ZnBeSi2N4 in Pc, #7, (010) face, against: TiO2 by r2SCAN+rVV10 (remark: about 0.4 eV less on a face of like energy) => semilocal ionisation energy 6.76 eV, semilocal electron affinity 1.53 eV
MgAl2Po4 in I-4, (100) surface by r2SCAN+rVV10 (remark: a learned potential puts a cut that couldn't be used 0.05 J/m² lower) => semilocal ionisation energy 5.74 eV, semilocal electron affinity 4.17 eV